First-principles data

## P_Si substitutional defect at the C54 TiSi₂(010)/Si(001) interface, 1.35 × 10¹⁴ atoms per square centimeter
HSE results
remark: a nearly equal site gives another shift; the contact is strongly strained; an idealized interface; the same calculation in r2SCAN failed its lab check
relative energy when substituting for Si in the bulk-like region of Si (main interface site = 0): 1.03 eV
energy difference ΔE (substitutional site in the 3rd Si atomic plane minus main interfacial site): 0.15 eV
solute energy relative to the main interface site (Si site, second atomic layer on the Si side): -0.05 eV
layer-resolved impurity site energy, silicon site, atomic layer 2 of TiSi₂ (C54 phase), vs. main interface site: 0.00 eV
segregation-profile energy at the Si site in the bulk-like region of C54-TiSi₂, zero at the main interface site: 0.16 eV